{"formula": "4H-SiC", "case": "Ga_Si-Be_Si associate, 4H polytype, charge 0, spin 1/2, on the hexagonal site of Si and the hexagonal site of Si, about C1 symmetry, nucleus: Be with 3 C at 1.78 to 1.89 Å, part of the defect, 1.89 Å from the atom with the most spin", "xc": "hybrid DFT (HSE06)", "remark": "not fully relaxed; probably depends on the cell's size", "smallest in absolute value of the three ⁹Be principal hyperfine couplings [MHz]": -0.66, "middle in absolute value of the three ⁹Be principal hyperfine couplings [MHz]": 2.13, "⁹Be hyperfine eigenvalue with the largest magnitude [MHz]": 2.60}